DFT results

We ran rVV10 on C8H9NSe (P-1, no. 2) (-0.75% biaxial strain in the (001) plane) (remark: doubtful) and found that its hole effective mass m_h* harmonically averaged over directions is 3.089 m₀.

We ran TASK on ordered Ga0.5Al0.5P0.5As0.5 (Pmm2, no. 25) (at 1.5 GPa) and found that its calculated min. direct gap is 2.392 eV.

When Ti4O4TeS3 (I4mm) (on the lattice of Zr4O4TeS3) is calculated with r²SCAN+D3(BJ), the average nearest-neighbor distance is 2.317 angstrom and the ⟨d_NN⟩ (Ti site, 4-fold coordination) is 2.065 angstrom.

We ran PET-OMat-S (machine-learned potential) on Ta4MoSi3C8 (P3m1, no. 156) and found that its elastic stiffness coefficient c44 is 30.38 GPa, its Poisson's ratio (Hill) is 0.355, its aggregate compressional wave velocity V_P is 5.794 km/s, its polycrystalline shear wave velocity is 2.747 km/s and its θ_D from elastic constants is 394.4 K.

When BaTi2AlO6 (Cm, no. 8) (+1% uniaxial strain along [001]) is calculated with r²SCAN, the magnetic moment per atom is 0.10 μB per atom.

When Lu6TaO12 (R-3, no. 148) (on the lattice of Sc6TaO12) is calculated with PBEsol, the density of states N(E) averaged over approximately E_F ± 0.4 eV is 0.415 states/eV per atom.

When TaCu2Al (P63/mmc, no. 194) is calculated with HSE06 (remark: doubtful: it includes the strain energy of another functional's geometry), the ΔH_f is -0.01 eV atom⁻¹.

When ScLuO3 (R-3c) (on the lattice of YLuO3) is calculated with HSE06, the calculated electronic band gap is 4.30 eV.